Computed values

r²SCAN+rVV10 run on BiSe2 [C2/m] finished: D_calc = 7.00 g/cm³, signed distance to the hull of all other phases (positive above) = 123 meV per atom, cohesion energy = 2.89 eV per atom
DFT-r2SCAN run on Na2S2O8 [P-1] (remark: without LO-TO splitting) finished: highest phonon wavenumber at q = 0 (without LO–TO splitting) = 1300 cm^-1
r²SCAN+U run on Nb3TiO6 [R-3] finished: D_calc = 5.36 g/cm³, signed distance to the hull of all other phases (positive above) = -44 meV per atom
DFT-HSE06 run on hexagonal NH4F finished: computed minimum vertical gap between the valence and conduction bands = 8.12 eV
DFT-r2SCAN run on Sn6PdEr2 [Cmmm] finished: ΔH_f = -0.5 eV per atom
DFT-r2SCAN run on Ga2Se3 [R3m] finished: ΔH_f = -0.6 eV per atom; vs experiment: Ga2Se3 (phase not stated): formation enthalpy = -406 kJ/mol
DFT-r2SCAN run on In7Hf2C [R-3m] finished: V/N = 23 Å³ per atom
DFT-r2SCAN run on Sn2KBr5 [I4/mcm] finished: hole density-of-states effective mass = 4.50 m_e, energy separation between the highest and second-highest valence bands at the VBM k-point = 0.26 eV, minimum energy spacing between the highest and second-highest valence bands near the band edge = 0.01 eV, electron–hole mass asymmetry (larger mean mass divided by smaller) = 4.59, averaged effective mass of the heavier carrier type (electron or hole) = 2.07 m_e